DFT results

crystal & space group & case & functional & remark & result \\
\hline
bare Ir(111) & - & surface Ir atom (bonded to 9 Ir, and to C of the adsorbate; 0.2 Å above the adsorbate-free surface's top heavy atom; one of 2 alike) beside reacted CoCp(CO)2 (split into C5H5Co (on Ir) and 2 × CO (on Ir)), coverage 0.98 per nm² & PBEsol ΔSCF on r²SCAN+rVV10 geometries & its lab check passed, but had no case like this; other products may be lower & core-level Ir 4f7/2 binding energy (from the Fermi level, calibrated to one measured line) 61.05 eV; core-level Ir 4f7/2 binding-energy shift (relative to the substrate's own line) 0.24 eV \\
diamond cubic Si & Fd-3m & Al on Si's site next to Zn on Si's site, charge 0, spin 1/2, about Cs symmetry, nucleus: Si with 3 Si at 2.32 to 2.37 Å and 1 Zn at 2.39 Å, with the most spin, mean of 2 alike & DD-PBE0 on HSE06 geometries & the cell is far too small for this state; the isotropic part lacks core polarization & isotropic ²⁹Si hyperfine coupling a -26.7 MHz; axial ²⁹Si hyperfine coupling b (A∥ = a + 2b) -13.7 MHz \\
NH2/NH3-terminated AlN(0001), with NH2 on 3/4 and NH3 on 1/4 of the topmost Al atoms & - & reaction Ru(PhEt)(Et-chd) → Ru(PhEt)* + Et-chd (Ru(PhEt)(Et-chd) = (1-ethyl-1,4-cyclohexadiene)(ethylbenzene)ruthenium), surface cell area 1.00 nm², p = 10 Pa & transition-state theory on r²SCAN+rVV10 & this method missed its lab check on sticking probabilities; a lower path may exist; an upper limit; from a constrained structure, not a true saddle; the polar slab has an unscreened field; with estimated vibrations & log10 of the reaction probability per collision (250 °C) -20.4 \\
amorphous SiO2 with 4.1 OH/nm² & - & band of the antisymmetric Si-Cl stretch of Cl bonded to Si (one mode per cell) at the reacting site after the step O-H* + SiHCl3 → O-SiHCl2* + HCl, A_cell = 1.5 nm² & PBEsol & one small patch, and a learned potential made the glass; the product may have lower forms & mean length of the stretching bonds 2.041 Å \\
Si3N4(0001) (β phase, NH2: 6.0 nm⁻², NH: 6.0 nm⁻²) & - & N atom (in Cl4H5HfN3Ta; bonded to 2 H and Hf; accepting an H bond from N) of the adsorbed product of the step Hf-N-H* + TaCl5 → Hf-N-TaCl4* + HCl (earlier: HfCl4 binds at N-H and loses Cl as HCl, then NH3 replaces the grafted group's Cl with NH2, releasing HCl (three times)), coverage = 0.67/nm2 & r²SCAN on r²SCAN+rVV10 geometries & the product may have lower forms & Bader charge of N (ground state) -1.39 e; Bader charge of N (with the core hole, counting its charge) -1.24 e; adsorbate's gain of Bader electrons with the core hole (which overstates the charge transfer) 0.19 \\
clean (110) surface of tungsten & - & reaction [S]* + Mo(MeCp)(CO)2(NO) → [S]Mo(MeCp)(CO)(NO)* + CO (Mo(MeCp)(CO)2(NO) = dicarbonyl(methylcyclopentadienyl)(nitrosyl)molybdenum) at a full inhibitor layer of butanethiol (bound by BuSH → C4H9* + S* + ½ H2; 2.7 per nm²), surface cell area 1.48 nm², p = 10 Pa & transition-state theory on r²SCAN+rVV10 & not checked against measurements; with estimated vibrations & log10 of the net rate per site in s⁻¹, ignoring competing reactions (150 °C) -15.9; log10 of the net rate per site in s⁻¹, ignoring competing reactions (250 °C) -13.9; log10 of the net rate per site in s⁻¹, ignoring competing reactions (350 °C) -12.4 \\
(21-31) twinning boundary in the WC-type phase of MoP & - & - & LAK + Landauer transport & the same calculation in r2SCAN missed its lab check on pure metals' clean boundaries & specific resistance 1.94 fΩ m²; mean electron reflection probability 54.2 %; Landauer conductance per area 0.2788 ×10¹⁵ S/m² \\
tetragonal Ni12P5 & - & geometry optimized at the r²SCAN level & r²SCAN + Boltzmann transport with a constant mean free path & this method missed its lab check; the bands' parts of the mean Hall coefficient nearly cancel, so unequal scattering could change even its sign & apparent carrier density from the size of the mean Hall coefficient at 295 K 16.0 ×10²² cm⁻³; Hall mobility at 295 K per nm of mean free path 0.255 cm²/(V s) \\
oxygen-deficient Al-doped rutile TiO2 (2 Ti-site Al and 1 O vacancy in 16 f.u.) & - & lowest arrangement found, (110) film at -2% biaxial strain, space group Fmm2, the ideal rutile cell's axes a ≤ b, single domain at 0 K and fixed strain & LDA & the same calculation in r2SCAN+rVV10 missed its lab check; the rutile cell can't hold a distortion that may lower it; for one orientation of the dopants; the cell is polar, so this may be a frozen ferroelectric's response; undoped rutile TiO2 comes out much too soft & lowest principal static permittivity 33.9; middle principal static permittivity 57.6; highest principal static permittivity 127 \\
gaseous tetramethoxysilane (Si(OMe)4) & - & O atom (bonded to C and Si; one of 4 alike), isolated molecule & r²SCAN ΔSCF on r²SCAN+rVV10 geometries & - & core-level O 1s binding energy (from the vacuum level, calibrated to one measured line) 538.00 eV; core-level O 1s binding-energy shift (relative to O bonded to 2 H in gaseous H2O) -1.90 eV; initial-state part of the O 1s shift (relative to O bonded to 2 H in gaseous H2O) -0.28 eV; final-state (screening) part of the O 1s shift (relative to O bonded to 2 H in gaseous H2O) -1.62 eV \\
Ce-doped tetragonal Hf0.5Zr0.5O2 (P42/nmc) with 12.5% of the cation sites substituted & - & lattice-matched to the polar phase's (111) plane under +2% biaxial strain, own minimum-energy orientation, cation disorder from a single Hf14Zr14Ce4O64 SQS & PBEsol & not checked against measurements; the tetragonal cell is distorted, and is tetragonal only on average & shortest edge of the pseudocubic cell 5.131 Å; middle edge of the pseudocubic cell 5.150 Å; longest edge of the pseudocubic cell 5.242 Å \\
a Si dangling bond (backed by two Ge and one Si) near the interface of HfO2/SiO2 on Si0.75Ge0.25(001) strained to Si & - & 0.6 Å into the Si0.75Ge0.25 from interface 4, the lower (001) face of Si0.75Ge0.25 against SiO2, total charge 0, reaction: Si• + HCl → Si-Cl + H & LC-ωPBE & one path at one site in one model; a route with other bond changes is lower; the released atom ends up bonded, not free; not checked against measurements & energy of the transition state relative to the neutral dangling bond alone and HCl in the gas 2.31 eV \\
layered hexagonal (held flat) AlN with In on 4.17% of the cation sites & - & stress-free, one quasi-random Al46In2N48 cell & LDA & not checked against measurements & lattice constant a 3.292 Å; lattice constant c 4.152 Å \\
the gas-phase reaction CH3CHCO → CH2CHCO + H & - & - & a collision-limit estimate on CCSD(T)//PBE0-D3(BJ) with Lindemann falloff & not checked against measurements & log10 of an upper bound on the rate constant in s⁻¹ (300 °C, in 100 Pa of N2) -17.7 \\
gaseous CF3NO & - & name: trifluoronitrosomethane & ωB97M-V//ωB97X-D3(BJ) & not checked against measurements & vertical electron affinity 0.84 eV; anion vertical detachment energy 2.64 eV \\
clean (111) surface of copper & - & reaction Ru(EtCp)2 → Ru(EtCp)* + EtCp* (Ru(EtCp)2 = bis(ethylcyclopentadienyl)ruthenium) at a full inhibitor layer of benzenethiol (bound by PhSH → C6H5S* + ½ H2; 5.4 per nm²), less one molecule per cell,, slab cell with a surface area of 1.48 nm² & optB88-vdW//r²SCAN+rVV10 & not checked against measurements; a surface atom is drawn up, over an unknown barrier; from a constrained structure, not a true saddle & transition-state energy (relative to the separated reactants) 2.82 eV; activation barrier (from the adsorbed state) 3.57 eV; shift of the transition-state energy by the inhibitor (inhibited less uninhibited surface, each at its best site) 3.05 eV \\
amorphous TiO2 with 4.1 OH per nm² & - & reaction O-[C6H11]* + HfCl4 → O-HfCl3* + [C6H11]Cl at a full inhibitor layer of 3-hexyne (bound by hexyne + H* → C6H11*; 2.7 per nm²), 1.46 nm² cell, gas at 10 Pa & transition-state theory on r²SCAN+rVV10 & not checked against measurements; an unconfirmed saddle; one patch of a glass that a learned potential made; with estimated vibrations & log10 of the prefactor of the reaction from the adsorbed state in s⁻¹ (250 °C) 13.1; log10 of the rate constant of the reaction from the adsorbed state in s⁻¹ (250 °C) -6.8 \\
InAs (F-43m) with Be on 1.56% of the In sites (2.8×10²⁰ cm⁻³) & - & periodic array of neutral dopants, at the undoped r2SCAN+rVV10 lattice, no spin-orbit coupling & LAK on r²SCAN geometries & not checked against measurements & Fermi level below the valence band edge (undoped host with as many holes in rigid bands) 0.111 eV; density of states at the Fermi level (undoped host with as many holes in rigid bands) 3.8e+21 per eV per cm³ \\
4H-carborundum & - & nearest-neighbor Vac_C–P_Si pair, 4H polytype, charge 0, spin 1/2, on the quasi-cubic site of C and the quasi-cubic site of Si, about Cs symmetry, nucleus: Si with 3 C at 1.89 to 1.98 Å, 3.01 Å from the atom with the most spin, mean of 2 alike & HSE06 & the isotropic part lacks core polarization & principal ²⁹Si hyperfine value (smallest in size) -33.7 MHz; principal ²⁹Si hyperfine value (middle in size) -38.9 MHz; principal ²⁹Si hyperfine value (largest in size) -60.1 MHz \\
theta-aluminum(III) oxide & - & migration of the Ga_Al–Vac_Al pair, path: the lowest for long-range travel along one line, charge -3 & r2SCAN & a rival form or path lies close; not checked against measurements & migration volume (positive if pressure raises the barrier) -0.9 Å³; slope of the migration barrier with tensile biaxial strain in the (001) plane -50 meV/%; slope of the migration barrier with tensile strain under uniaxial stress along [100] 41 meV/% \\
amorphous 3:1:2 indium-gallium-zinc oxide & - & O atom (bonded to 1 In and 2 Zn; 1.86 Å from the defect) at interstitial H (charge -1; as a hydroxyl; nearest metals Zn at 2.4 Å, Zn at 2.4 Å, Zn at 2.6 Å, In at 2.6 Å and In at 2.7 Å) & r2SCAN & such values missed their lab check; a learned potential made the glass; it may ionize in a larger cell; metals trap two of the electrons, and in HSE06 such forms are almost never as stable as charge +1 & quadrupole coupling C_Q of ¹⁷O 4.32 MHz; field-gradient asymmetry η 0.55 \\
Mg2Rh & I4/mmm & geometry optimized at the r²SCAN level & LAK + Boltzmann transport with a constant relaxation time & the same calculation in r2SCAN missed its lab check on Hall coefficients for a constant mean free path & ordinary weak-field Hall coefficient at 295 K (negative if electron-like) (field along a) 0.054 ×10⁻¹⁰ m³/C; ordinary weak-field Hall coefficient at 295 K (negative if electron-like) (field along c) 1.83 ×10⁻¹⁰ m³/C; ordinary weak-field Hall coefficient at 295 K (negative if electron-like) (averaged over directions) 0.647 ×10⁻¹⁰ m³/C \\
the reaction Si2H6* → 2 SiH3* on Ni-terminated δ-Ni2Si(100) (axes b < a < c) & - & - & optB88-vdW//rev-vdW-DF2 & the same calculation in rev-vdW-DF2 missed its lab check; an earlier saddle may be higher; it probably has a faster way to split & activation barrier from the adsorbed reactant 0.67 eV; energy of the transition state relative to the gas-phase reactant -2.04 eV \\
H3PO4 attack on an InCl2(H2O)-PH2 cluster representing InP with In–P bond rupture in aqueous medium & - & 1 M etchant, 3 more waters treated explicitly, bond from the metal to the incoming group forms first & r²SCAN-D4/SMD//B3LYP-D4 & this method missed its lab check; the metal has fewer neighbors than in many solids, so may react far more easily than its film; the metal may hold too few waters; ωB97M-V's barriers on metals are below measured ones & Gibbs energy barrier at 25 °C (largest rise from the reactants or any minimum reached first) 48.0 kJ/mol; log10 of the Eyring rate per bond in s⁻¹ (25 °C, 1 mol/L of etchant) 4.4 \\